{"compound": "SiF4 adsorbed on chlorinated rutile TiO2(110), with 2.6 terminal Cl and 2.6 bridging Cl per nm²", "system": "coverage 0.87 per nm², intact", "method": "RPBE-D3//r2SCAN+rVV10", "remark": "not checked against measurements; depends on the slab's thickness; at best metastable, as a reacted form is lower in r2SCAN+rVV10", "E_ad (negative values indicate attraction to the surface) [eV]": -0.39}
{"compound": "NMe3 adsorbed on dried amorphous SiO2, with strained, exposed Si and 1.4 free OH per nm²", "system": "undissociated, 0.69 molecules/nm²", "method": "r2SCAN+rVV10", "remark": "one small patch, and a learned potential made the glass; the surface is metastable, as it has a lower form", "E_def,surf [eV]": 1.20, "distortion energy of the adsorbate, E_dist,ads [eV]": 0.13, "interaction energy between the distorted adsorbate and distorted surface [eV]": -3.16, "nonlocal correlation contribution to the adsorption energy (dispersion) [eV]": -0.32}
{"compound": "stack of two antiparallel SnSe2 monolayers slipping from the AbC AcB to the AbC BaC stacking sequence", "system": "compressive normal stress of 1 GPa across the layers, letters run bottom to top, capital letters denote anions", "method": "optB86b-vdW", "remark": "the same calculation in r2SCAN+rVV10 missed its lab check; sensitive to the choice of valence shells", "domain wall (DW) width (shear type, Frenkel-Kontorova estimate) [nm]": 2.48}
{"compound": "a-Al2O3 with chemisorbed Ru(EtCp) (OH: 7.2 nm⁻², bound through O, formed from Ru(EtCp)2 + O-H* with EtCpH released)", "system": "reaction Ru(EtCp)* + H2 → RuH(EtCp)* + H* (with that H on an atom that held the fragment), 1.11 nm² slab cell, gas phase at 10 Pa", "method": "transition-state theory on rev-vdW-DF2//r2SCAN+rVV10", "remark": "not checked against measurements; one patch of a glass that a learned potential made; the adsorbed molecule has a nearly broken bond; the product can fall back, so it assumes a further step that takes 1 s; the slab has a lower form", "log10(net TOF / s⁻¹) at 150 °C, without competing reactions": -14.8, "log10(net TOF / s⁻¹) at 250 °C, without competing reactions": -14.0, "log10(net TOF / s⁻¹) at 350 °C, without competing reactions": -13.5, "log10(net TOF / s⁻¹) at 450 °C, without competing reactions": -13.1}
{"compound": "Al(N(CH3)3)* → Al* + N(CH3)3* on the Ir(111) surface", "method": "r2SCAN+rVV10//rev-vdW-DF2", "remark": "the same calculation in rev-vdW-DF2 missed its lab check", "activation energy (E_a) relative to the adsorbed reactant state [eV]": 1.53}
{"compound": "gaseous SiFCl2", "system": "name: dichlorofluorosilyl radical", "method": "PBE0-D3(BJ)//ωB97X-D3(BJ)", "IE_ad [eV]": 8.26}
{"compound": "gas-phase reaction GaCl2(O2CH) → GaHCl2 + CO2", "method": "ωB97M-V//PBE0-D3(BJ)", "remark": "not checked against measurements", "Δ‡H at 298 K (one step) [kJ mol⁻¹]": 163.8, "ΔG‡ (298 K, 1 bar), one step [kJ mol⁻¹]": 162, "ΔG‡ (500 K, 1 bar), one step [kJ mol⁻¹]": 161, "ΔG‡ (700 K, 1 bar), one step [kJ mol⁻¹]": 160}
{"compound": "amorphous Si46N32C26H28 (SiCN:H, [H] = 21 at.%)", "system": "one H2 molecule, transition state at the bottleneck of one cell, ring of 6 Si, 4 C and 2 N atoms, centered 1.34 Å from the nearest atom of the unperturbed glass, shortest contact H–H 1.66 Å", "method": "r2SCAN+rVV10", "remark": "the glass is a bond-switching model; for the intact gas, which may also react with the glass", "highest harmonic normal-mode frequency of the gas species with the glass network fixed [cm^-1]": 4310, "harmonic wavenumber ν̃ of the 2nd highest guest mode in a rigid glass matrix [cm^-1]": 1040, "3rd highest guest harmonic frequency in the frozen-host approximation [cm^-1]": 790, "harmonic wavenumber ν̃ of the 4th highest guest mode in a rigid glass matrix [cm^-1]": 650, "harmonic wavenumber ν̃ of the 5th highest guest mode in a rigid glass matrix [cm^-1]": 570}
{"compound": "single Cr atom on freestanding 1H-WS2 monolayer with one S vacancy in the top S layer", "system": "adatom binding site reached from the lower side", "method": "r2SCAN+rVV10", "remark": "this method missed its lab check", "z coordinate relative to the sheet's mid-plane [Å]": -3.05}
{"compound": "gaseous HfF4(NMe3)", "system": "name: tetrafluoro(trimethylamine)hafnium", "method": "PBE0-D3(BJ)//ωB97X-D3(BJ)", "remark": "not checked against measurements; the ion is at best metastable; a dipole-bound anion wouldn't show in this basis", "adiabatic electron affinity E_ea [eV]": -0.40}
{"compound": "R3m-phase InGaZnO4 doped on the Zn site at Hf/(Hf + Zn) = 11.1 at.% (1.4×10²¹ Hf atoms/cm³)", "system": "crystalline, Ga and Zn in distinct layers, ordered neutral dopants, lattice constants fixed at pristine r2SCAN values, SOC neglected", "method": "LAK on r2SCAN geometries", "remark": "not checked against measurements", "v_doped/v_undoped (band velocity at the Fermi surface, supercell folding corrected)": 1, "unfolded spectral weight at the Fermi level [%]": 97, "Hf contribution to the band at the Fermi level [%]": 1.0, "site-projected band weight at the Fermi surface (replaced atom, before doping) [%]": 1.2}
{"compound": "aqueous [Ru(C4H13N3)(H2O)3]³⁺", "system": "octahedral, doublet, ligand bound by 3 amine N; ligand, in any protonation state: diethylenetriamine", "method": "ωB97M-V/SMD//B3LYP-D4 with no outer waters", "intrinsic atomic orbital partial charge on ruthenium [e]": 1.28, "intrinsic atomic orbital charge on the diethylenetriamine ligand [e]": 1.10, "mean q_IAO per H₂O ligand [e]": 0.21, "max q_IAO(H) [e]": 0.450, "spin population on Ru": 0.99}
{"compound": "ferroelectric Pca2_1 Hf0.5Zr0.5O2(001) film sandwiched between Mo(110) electrodes under short-circuit conditions", "system": "8 cation planes thick, ordered alloy, bcc Mo strained to fit the film, abrupt single-domain model, polarization counted from cubic fluorite, with Al in place of all the outermost cations and 1/2 O removed for each outermost cation at its top interface", "method": "PBEsol on r2SCAN+rVV10 geometries", "remark": "not checked against measurements", "ΔΦ_Bn (mean of top and bottom interfaces, up minus down polarization) [eV]": -0.77, "[E(P↑) − E(P↓)]/A [J m-2]": -0.42}
{"compound": "Si(111), with one H on each top Si atom", "system": "etch step (*Si)2SiH2 + H(g) → (*Si)SiH3 + *Si• (H• breaking the Si-Si back bond; once the site has reacted with 1 H2), 1.15 nm² cell", "method": "HSE06-D3(BJ)//r2SCAN+rVV10", "remark": "not checked against measurements", "ΔE from the separated reactants to the product [eV]": -1.20}
{"compound": "AlMe3 adsorbed on fluorinated rutile GeO2(110), with 5.6 terminal F and 5.6 bridging F per nm²", "system": "coverage 0.93 per nm², reacted: split into AlCH3 (on F and O) and C2H6 (unbound), 2 Al-C bonds opened and 1 C-C bond formed", "method": "RPBE-D3//r2SCAN+rVV10", "remark": "not checked against measurements; electrons probably enter the slab's conduction band, so it's sensitive to the cell and method; depends on the slab's thickness; counts from the monomer, though the vapour can be largely dimers", "reactive adsorption energy E_ads vs. gas-phase adsorbate (more negative = stronger binding) [eV]": -2.72}
{"compound": "dissociative electron ionisation of isolated Te(CF3) (products: Te, CF3⁺, 2 e⁻)", "method": "ωB97M-V//ωB97X-D3(BJ)", "remark": "not checked against measurements", "thermochemical threshold at 0 K [eV]": 11.12}